Calculations on orthorhombic GaBF₄ [Pnma] with r²SCAN yield an a-axis hole effective mass of 3.3 mₑ, a hole eff. mass (b direction) of 6.7 mₑ and a hole effective mass along the c axis of 34 mₑ.

Calculations on monoclinic CsRbAsH [Cm] with r²SCAN+rVV10 yield a hole eff. mass (b direction) of 0.53 mₑ, a hole effective mass at 2° from the normal to the bc plane of 2.3 mₑ and a m_h* (2° from c) of 9.7 mₑ.

Calculations on LaSe2F [Cm] with r²SCAN yield a hole eff. mass (b direction) of 0.45 mₑ, a hole effective mass at 15° from the normal to the bc plane of 0.57 mₑ and a m_h* (15° from c) of 2.8 mₑ.

Calculations on NHS7 [Pnma] with r²SCAN+rVV10 yield a hole effective mass along the c axis of 1.9 mₑ, an a-axis hole effective mass of 3.1 mₑ and a hole eff. mass (b direction) of 4.6 mₑ.

With r²SCAN+rVV10, we obtain for monoclinic Tl₂Ge₃Br₈ [C2/m] a hole effective mass at 25° from the c* axis of 0.30 mₑ, a hole effective mass at 4° from [101̄] of 2.0 mₑ and a hole eff. mass (b direction) of 2.1 mₑ.

With r²SCAN+rVV10, we obtain for monoclinic CrVS₄ [C2] a hole effective mass m_h* at 15° from [100] of 0.68 mₑ, a hole eff. mass (b direction) of 2.6 mₑ and a hole effective mass at 15° from the c* axis of 2.6 mₑ.

Calculations on AgCd2InS4 [I-42m] with r²SCAN+rVV10 yield an ab-plane hole mass of 1.1 mₑ and a hole effective mass along the c axis of 0.67 mₑ.

With r²SCAN+rVV10, we obtain for orthorhombic ordered FrI₀.₂Br₀.₈ [Immm] a hole eff. mass (b direction) of 0.43 mₑ.

With r²SCAN, we obtain for monoclinic K₃Sc₂PuS₆ [C2/m] an a-axis hole effective mass of 25 mₑ.

Calculations on trigonal MnGeTeO₆ [P312] with r²SCAN+U yield an ab-plane hole mass of 11 mₑ and a hole effective mass along the c axis of 18 mₑ.

Calculations on hexagonal lithium manganese borate with r²SCAN+U yield an ab-plane hole mass of 35 mₑ and a hole effective mass along the c axis of 1.5 mₑ.

Calculations on triclinic Gd₄Hf₃O₁₂ [P1̄] with r²SCAN yield a hole effective mass at 27° from [110] of 10 mₑ, a hole effective mass at 5° from [101] of 13 mₑ and a hole effective mass at 23° from the normal to the ac plane of 22 mₑ.